{"formula": "LaRuZn", "case": "slab cut parallel to the (10-10) plane, around 12 Å in thickness, indices relative to the ordered structure's axes, outermost La exchanged for Nd", "xc": "r2SCAN", "near-Fermi-level density of states (DOS, window half-width ≈ 0.2 eV) [states/eV per atom]": 0.581, "spin polarization P close to the Fermi level [%]": 10.06, "largest on-site spin moment [Bohr magnetons]": 3.103}
{"formula": "InGa4AsSb4", "sg": "Imm2", "case": "(100) surface, 6.5 Å film", "xc": "PBEsol", "remark": "doubtful: the gap is so narrow that the bands may be crossed or inverted", "calculated energy gap [eV]": 0.07}
{"formula": "MnFe6Ge6(10-11) slab", "sg": "P6/mmm", "case": "11.3 Å slab", "xc": "PBEsol", "near-Fermi-level density of states (DOS, window half-width ≈ 0.2 eV) [states/eV per atom]": 0.883, "spin polarization P close to the Fermi level [%]": -28.99, "largest on-site spin moment [Bohr magnetons]": 3.624}
{"formula": "Pd8Au3", "sg": "C2/m", "case": "Ag substituting for Au (next to 12 Pd), 1 in 9", "xc": "r2SCAN", "unit-cell edge length a [angstrom]": 8.901, "lattice constant b [angstrom]": 3.945, "unit cell dimension c [angstrom]": 10.12, "average nearest-neighbor distance at the 12-coordinate dopant site [angstrom]": 2.798, "ΔV/V (per-atom volumes) [%]": -0.075}
{"formula": "Hf3Co2Zn3(10-10) slab", "sg": "P-62m", "case": "11.6 Å slab", "xc": "r2SCAN", "surface energy σ [J/m²]": 2.38}
{"formula": "Ta2VO6", "sg": "P4_2/mnm", "case": "Ti-on-vanadium substitution (Ti_V), on 1 of 4 sublattice sites", "xc": "BEEF-vdW", "remark": "not the ground state", "net μ_spin per cell [Bohr magnetons]": 10.97, "largest on-site spin moment [Bohr magnetons]": 2.392}
{"formula": "Ti6CoS2(10-10) slab", "sg": "P-62m", "case": "17.3 Å slab", "xc": "PBEsol", "magnetic moment [Bohr magnetons per atom]": 0.07}
{"formula": "ScAuCuGa", "sg": "F-43m", "case": "Pd-on-Cu substitution (PdCu), on 1 of 8 sublattice sites", "xc": "r2SCAN+SOC", "near-Fermi-level density of states (DOS, window half-width ≈ 0.4 eV) [states/eV per atom]": 0.360}
{"formula": "elpasolite-type K2LiFeF6", "case": "Br-on-F substitution (BrF), on 1 of 24 sublattice sites", "xc": "r2SCAN+rVV10", "calculated width of the largest electronic gap close to E_F [eV]": 2.006, "calculated gap between the highest occupied and lowest unoccupied levels [eV]": 2.006}
{"formula": "ScTi3(001) slab", "sg": "Pmmn", "case": "20.9 Å slab", "xc": "LDA", "work function Φ [eV]": 3.46}
{"formula": "Ba2GaAl4Si3", "sg": "P-4m2", "xc": "PBEsol", "remark": "doubtful", "near-Fermi-level density of states (DOS, window half-width ≈ 0.4 eV) [states/eV per atom]": 0.347}
{"formula": "La4Au2Ag3(11-20) slab", "sg": "P-3m1", "case": "10.2 Å slab", "xc": "r2SCAN+SOC", "work function Φ [eV]": 3.02}
{"formula": "Pt7Ag5", "sg": "C2/m", "case": "(001) surface, 6.9 Å film", "xc": "HSE06", "near-Fermi-level density of states (DOS, window half-width ≈ 0.2 eV) [states/eV per atom]": 0.564}
{"formula": "HfSeTe", "sg": "F-43m", "case": "(110) surface, 11.0 Å film", "xc": "LDA", "remark": "doubtful: it includes the strain energy of another functional's geometry", "surface energy σ [J/m²]": 0.50}
{"formula": "Pt2CuS4", "sg": "P2/m", "case": "Zn-on-Cu substitution (ZnCu), on 1 of 4 sublattice sites", "xc": "rev-vdW-DF2", "remark": "doubtful: it includes the strain energy of another functional's geometry", "ΔE_sub [eV]": -0.19}
{"formula": "Pt2AuZn7(11-20) slab", "sg": "P3m1", "case": "8.5 Å slab", "xc": "HSE06", "calculated energy gap [eV]": 0.00}
{"formula": "Hf2TiMoN2(010) slab", "sg": "Amm2", "case": "3.7 Å slab", "xc": "r2SCAN", "mean nearest-neighbour distance [angstrom]": 2.104, "separation of the film's two opposite outermost atomic planes [angstrom]": 2.903, "shortest interatomic distance d_min [angstrom]": 2.060}
{"formula": "NaSi3Ge3", "sg": "Cmc21", "xc": "MACE-MPA-0 (machine-learned potential)", "remark": "doubtful: it relaxed to a cell whose proportions differ from the given one's by over 8%", "cell volume per atom [Å3/atom]": 20.7}
{"formula": "La3Pt2Zn4", "sg": "C2/m", "case": "neutral O interstitial, 27-atom cell", "xc": "r2SCAN", "maximum host-atom displacement [angstrom]": 0.341}
{"formula": "Au3Ag2In4", "sg": "P3m1", "xc": "PBEsol", "Hill shear modulus [GPa]": 11.22, "E_VRH [GPa]": 32.23, "elastic modulus C11 [GPa]": 98.14, "elastic modulus C12 [GPa]": 83.15, "elastic modulus C13 [GPa]": 69.87, "elastic modulus C33 [GPa]": 111.6}
{"formula": "Hg4SeTe3", "sg": "Pmn21", "xc": "r2SCAN", "calculated gap between the highest occupied and lowest unoccupied levels [eV]": 0.024}
{"formula": "Y4AgZn", "sg": "P4/mmm", "xc": "PBEsol", "near-Fermi-level density of states (DOS, window half-width ≈ 0.2 eV) [states/eV per atom]": 1.418, "Hill shear modulus [GPa]": 28.96, "E_VRH [GPa]": 73.90, "elastic modulus C11 [GPa]": 82.11, "elastic modulus C12 [GPa]": 41.85, "elastic modulus C13 [GPa]": 41.37}
{"formula": "Sr2Rh5Zn5", "sg": "Pmmm", "case": "neutral B interstitial, 24-atom cell", "xc": "HSE06", "near-Fermi-level density of states (DOS, window half-width ≈ 0.4 eV) [states/eV per atom]": 0.340}
{"formula": "Ga4B2As5Sb", "sg": "P3m1", "xc": "rSCAN", "remark": "doubtful: the cell isn't fully relaxed", "ΔE_f [eV atom⁻¹]": -0.07}
{"formula": "Rh2CuAl8", "sg": "C2/m", "case": "(010) surface, 13.6 Å film", "xc": "AM05", "near-Fermi-level density of states (DOS, window half-width ≈ 0.2 eV) [states/eV per atom]": 0.287}
{"formula": "BaCu2P2", "sg": "Cmme", "case": "Te-on-P substitution (TeP) (4-fold site), on 1 of 12 sublattice sites", "xc": "vdW-DF2", "near-Fermi-level density of states (DOS, window half-width ≈ 0.4 eV) [states/eV per atom]": 0.369}
{"formula": "K2NaAg3C6N6", "sg": "P-31m", "case": "Si substituting for C, 1 in 12", "xc": "HSE06", "ΔE_sub [eV]": 1.81}
{"formula": "BaTlSb(10-10) slab", "sg": "P6_3mc", "case": "12.6 Å slab", "xc": "HISS", "remark": "doubtful: it includes the strain energy of another functional's geometry", "surface energy σ [J/m²]": 0.67}
{"formula": "MnCrF5", "sg": "C2/c", "xc": "r2SCAN+rVV10", "largest on-site spin moment [Bohr magnetons]": 4.326}
{"formula": "Hf3Zr2CN4", "sg": "I4/mmm", "case": "Ta-on-Zr substitution (TaZr), on 1 of 10 sublattice sites", "xc": "optPBE-vdW", "remark": "doubtful: it includes the strain energy of another functional's geometry", "ΔE_sub [eV]": 1.58}
{"formula": "Zr6ZnN", "sg": "P-1", "case": "Hf-on-Zr substitution (HfZr) (13-fold site), on 1 of 18 sublattice sites", "xc": "r2SCAN", "near-Fermi-level density of states (DOS, window half-width ≈ 0.4 eV) [states/eV per atom]": 0.764}
{"formula": "RhAsTe", "sg": "P213", "case": "(001) surface, 6.2 Å film", "xc": "HSE06", "calculated energy gap [eV]": 0.81}